Simulation summary

According to PET-OMat-S (machine-learned potential), Sn substituting for In in SrInB2O6 (R-3) (1 in 4) has a substitution energy of -1.81 eV.

According to GGA-PBEsol, Ag incorporated on the Cu sublattice in CuAl7 (P4/mmm, no. 123) (1 out of 8) has a substitution energy of 0.23 eV.

According to r2SCAN meta-GGA, P incorporated on the S sublattice in silver(II) sulfate (AgSO4) (P-1, no. 2) (1 out of 6) has a substitution energy of -2.00 eV.

According to GGA-PBEsol, Sc incorporated on the Nb sublattice in Heusler NbCo2Al (1 out of 8) has a substitution energy of -0.60 eV.

At the MACE-MPA-0 (machine-learned potential) level, Ge incorporated on the Al sublattice in Hf3Rh2Al3 (P-62m, no. 189) (1 out of 9) shows a substitution energy of -0.15 eV.

At the HSE06 hybrid DFT level, Ag incorporated on the Mg sublattice in MgScPt (P31m, no. 157) (1 out of 9) shows a substitution energy of 0.57 eV.

At the GGA-PBEsol level, Cu incorporated on the Ni sublattice (next to 4 Al and 8 Ni) in ZrNi6Al (P4/mmm, no. 123) (1 out of 24) shows a substitution energy of 0.07 eV.

According to GGA-PBEsol, Se substituting for As (site 2 of 4) in In3B2As4Sb (P1) (1 in 16) (remark: doubtful) has a substitution energy of -0.24 eV.